First-principles data

TASK run on InGa2AlSbP3 (Pm, monoclinic) finished: calculated band gap = 1.1 eV
evGW0@r2SCAN run on HfSn3S8 (P-3m1, trigonal) finished: calculated band gap = 1.8 eV
r2SCAN run on Sc2NbZn (P4/mmm, tetragonal) finished: calculated band gap = 0.0 eV
HSE06 run on Ca2Mg3InZn4 (C222, orthorhombic) finished: calculated band gap = 0.0 eV
HSE06 run on Ga5AlN2P4 (P3m1) finished: calculated band gap = 0.0 eV
DD-PBE0 run on Mg2AuAlTe4 (I-42m, tetragonal) finished: calculated band gap = 2.0 eV
r2SCAN run on Au4MnCu (P2/m, monoclinic) finished: calculated band gap = 0.0 eV
B3PW91 run on beta-cristobalite aluminium orthophosphate (F-43m, cubic) finished: calculated band gap = 7.7 eV; vs experiment: AlPO4 (phase not stated): optical gap 8.1 eV